Simulation summary

Within r2SCAN+rVV10, TlBaPb2Cl8 (space group Pmmm) is found to have a sizes of spin moments (with spin-orbit coupling, Tl) of 0.27 μB. Within r2SCAN+rVV10, PuMgCl6 (space group C2/m, no. 12) is found to have a sizes of spin moments (with spin-orbit coupling, Pu) of 3.67 μB and a net spin moment (with spin-orbit coupling) of 3.85 μB per formula unit. PuNaCl4 (space group P4/mmm, no. 123) was studied in r2SCAN+rVV10, where its sizes of spin moments (with spin-orbit coupling, Pu) equals 4.65 μB and its net spin moment (with spin-orbit coupling) equals 4.88 μB per formula unit. Within DFT-r2SCAN, SrAuF6 (space group C2/m) is found to have a sizes of spin moments (with spin-orbit coupling, Au) of 0.40 μB. Li2AgOsCl8 (space group P-1) was studied in r2SCAN+rVV10, where its sizes of spin moments (with spin-orbit coupling, Os) equals 1.31 μB. ReFr2Cl6 (space group Fm-3m, no. 225) was studied in r2SCAN+rVV10, where its sizes of spin moments (with spin-orbit coupling, Re) equals 1.79 μB. SnPt6Pd12 (space group R-3, no. 148) was studied in DFT-r2SCAN, where its sizes of spin moments (with spin-orbit coupling, Pt) equals 0.00 μB and its net spin moment (with spin-orbit coupling) equals 0.00 μB per formula unit. U2MnN3 (space group Immm, no. 71) was studied in DFT-r2SCAN, where its sizes of spin moments (with spin-orbit coupling, Mn) equals 2.26 μB, its sizes of spin moments (with spin-orbit coupling, U) equals 1.46 μB and its net spin moment (with spin-orbit coupling) equals 1.25 μB per formula unit.